Calculated properties

Calculations on orthorhombic Ta2AlCo5 in #21 (+1.2% uniaxial strain along [100]) with MACE-MPA-0 (machine-learned potential) yield an E_strain of 1.254 meV atom⁻¹ and an applied uniaxial stress (σ > 0 for tension) of 2.623 GPa. With HISS, we obtain for cubic VCr2 in #227 a calculated energy band gap of 0.00 eV. Calculations on trigonal CdIr2Sn2 in #164 (+2% biaxial strain in the (0001) plane) with CHGNet 0.3.0 (machine-learned potential) yield an E_strain of 2.722 meV atom⁻¹ and an average of the two in-plane principal stresses (tension taken as positive) of 0.625 GPa. With PET-MAD-S 1.6 (machine-learned potential), we obtain for orthorhombic Ag4Al3 in #71 (remark: without LO-TO splitting) a maximum zone-center phonon frequency (no LO-TO splitting) of 268 cm^-1. Calculations on Sc5CuS8 in F-43m with PET-OMAD-S+D3(BJ) (machine-learned potential) yield a volume of 19.8 A^3/atom. With LAK, we obtain for trigonal Sn5Ge4Pb3 in #156 a density of electronic states g(E) within roughly 0.4 eV on either side of the Fermi level of 0.123 states/eV per atom. Calculations on orthorhombic MnCo in #51 with optB88-vdW (remark: without LO-TO splitting) yield a maximum zone-center phonon frequency (no LO-TO splitting) of 306 cm^-1. With LAK, we obtain for rhombohedral BaPbF6 in #148 a calculated energy band gap of 3.97 eV. Calculations on orthorhombic VRh in #51 (on the lattice of CrRh) with PBEsol yield a lowest zone-center optical phonon frequency (negative if imaginary) of 99.12 cm^-1. With LDA, we obtain for orthorhombic ordered Ge0.3Si0.7 in #44 a formation enthalpy of 0.01 eV per atom. With SOGGA, we obtain for tetragonal BaSr2AlO in #123 (remark: without LO-TO splitting) a maximum zone-center phonon frequency (no LO-TO splitting) of 220 cm^-1. Calculations on monoclinic In3AlN2As2 in #8 with LDA yield a volume of 20.9 A^3/atom.